DFT results

Within rMS-RPBEl, PdIrLa (Imma) (under biaxial strain of +4.5% in the (001) plane, other dimensions fixed) is found to have an electronic density of states near the Fermi level (within about 0.2 eV) of 0.730 states/eV per atom.

Within PBEsol+D3(BJ), AuCu7 (P-6m2) is found to have an electronic density of states near the Fermi level (within about 0.2 eV) of 0.343 states/eV per atom.

Within PBEsol+SOC, Cu2CeAg (P6_3/mmc) (remark: doubtful: the average over energy may be far from the value at the Fermi level itself, and can even change the other way) is found to have an electronic density of states near the Fermi level (within about 0.2 eV) of 2.082 states/eV per atom.

Within DFT-LDA, Ti6GeSb (Pm-3) is found to have an electronic density of states near the Fermi level (within about 0.2 eV) of 1.510 states/eV per atom.

Within rev-vdW-DF2, ordered Ta0.25Nb0.75B (Pm-3m) (+1.6% [110] uniaxial strain) is found to have an electronic density of states near the Fermi level (within about 0.2 eV) of 0.222 states/eV per atom.

Within WC, NbSrF6 (Fm-3m) (-3.6% [110] uniaxial strain) is found to have an electronic density of states near the Fermi level (within about 0.2 eV) of 1.774 states/eV per atom.

Ru3CoW (Cm) (+0.5% [001] uniaxial strain) was studied in DFT (PBEsol), where its electronic density of states near the Fermi level (within about 0.2 eV) equals 0.984 states/eV per atom, its total energy per atom referenced to zero strain equals 0.293 meV per atom and its uniaxial stress (+ tensile, − compressive) equals 1.586 GPa.

AlMgBr6 (Fm-3m) was studied in r2SCAN-L, where its electronic density of states near the Fermi level (within about 0.2 eV) equals 0.773 states/eV per atom.

Zn3Pt2Ce (P6/mmm) was studied in DFT (PBEsol) (remark: doubtful), where its electronic density of states near the Fermi level (within about 0.2 eV) equals 1.409 states/eV per atom.

Within DFT (PBEsol), V5W4Nb (P4/mmm) (remark: doubtful) is found to have an electronic density of states near the Fermi level (within about 0.2 eV) of 0.977 states/eV per atom.

Within r2SCAN meta-GGA, Cd3Y2Si2 (C2/m) (lattice fixed to that of Y2Al3Si2) is found to have an electronic density of states near the Fermi level (within about 0.2 eV) of 0.424 states/eV per atom, a G_VRH of 59.93 GPa, a VRH-averaged elastic modulus E of 155.1 GPa, an isotropic Poisson ratio (VRH) of 0.294, a polycrystalline longitudinal sound velocity of 5.374 km/s and a transverse sound velocity vt of the polycrystalline aggregate of 2.901 km/s.

ordered Nb0.75Ta0.25Co (P4/mmm) was studied in r2SCAN meta-GGA, where its electronic density of states near the Fermi level (within about 0.2 eV) equals 0.361 states/eV per atom, its G_VRH equals 89.70 GPa, its VRH-averaged elastic modulus E equals 234.6 GPa, its elastic constant C11 equals 306.1 GPa, its elastic constant C12 equals 154.2 GPa and its elastic constant C13 equals 151.0 GPa.

Within rev-vdW-DF2, Al2WTi2 (P4/mbm) is found to have an electronic density of states near the Fermi level (within about 0.2 eV) of 0.743 states/eV per atom.

Al3Rh3Co2 (P4/mmm) was studied in DFT (PBEsol), where its electronic density of states near the Fermi level (within about 0.2 eV) equals 0.856 states/eV per atom, its spin polarization near the Fermi level equals -63.34 % and its largest atomic spin magnetic moment equals 1.399 μ_B.

When unstrained V2O3 (R-3c) is measured, the ordered moment is 1.2 μB (for V). karelianite (V2O3) (+3% [11-20] uniaxial strain) was studied in r2SCAN meta-GGA, where its electronic density of states near the Fermi level (within about 0.2 eV) equals 0.484 states/eV per atom, its spin polarization near the Fermi level equals 100 %, its largest atomic spin magnetic moment equals 1.907 μ_B and its uniaxial stress (+ tensile, − compressive) equals 4.118 GPa.

NiPt2Ru3 (P3m1) was studied in OFR2, where its electronic density of states near the Fermi level (within about 0.2 eV) equals 1.266 states/eV per atom.

Ga5CoU (P4/mmm) ((001) biaxial strain, ε = +1.5%) was studied in WC, where its electronic density of states near the Fermi level (within about 0.2 eV) equals 0.640 states/eV per atom.

Within HSE06 hybrid DFT, InFeSc3 (Pm-3m) is found to have an electronic density of states near the Fermi level (within about 0.2 eV) of 0.623 states/eV per atom.

As measured, unstrained AlRhU (ZrNiAl type, P-62m) has an ordered moment of 0.94 μB (for U, polarized neutron diffraction). AlRhU (P-62m) (+2.25% [0001] uniaxial strain, lateral dimensions fixed) was studied in PBEsol+SOC, where its electronic density of states near the Fermi level (within about 0.2 eV) equals 1.704 states/eV per atom, its largest atomic spin magnetic moment equals 1.448 μ_B and its maximum absolute local orbital moment equals 1.566 μ_B.

AgCo4Ti3 (P3m1) was studied in DFT-LDA, where its electronic density of states near the Fermi level (within about 0.2 eV) equals 1.314 states/eV per atom, its spin polarization near the Fermi level equals -39.50 % and its largest atomic spin magnetic moment equals 1.623 μ_B.

TiZr2S2Se4 (P3m1) was studied in DFT-LDA, where its electronic density of states near the Fermi level (within about 0.2 eV) equals 0.154 states/eV per atom.

Within DFT (PBEsol), Co4PtCu (Pmm2) is found to have an electronic density of states near the Fermi level (within about 0.2 eV) of 0.964 states/eV per atom, a spin polarization near the Fermi level of -62.97 % and a largest atomic spin magnetic moment of 1.754 μ_B.

Within rev-vdW-DF2, NbS2 (R-3m) (-2% [11-20] uniaxial strain) is found to have an electronic density of states near the Fermi level (within about 0.2 eV) of 0.583 states/eV per atom, a ⟨vF⟩ of 4.438 10⁵ m/s, a total energy per atom referenced to zero strain of 3.448 meV per atom and a uniaxial stress (+ tensile, − compressive) of -3.043 GPa.

Mn4C (Pm-3m) was studied in r2SCAN+rVV10, where its electronic density of states near the Fermi level (within about 0.2 eV) equals 0.673 states/eV per atom, its spin polarization near the Fermi level equals -40.66 % and its largest atomic spin magnetic moment equals 3.991 μ_B.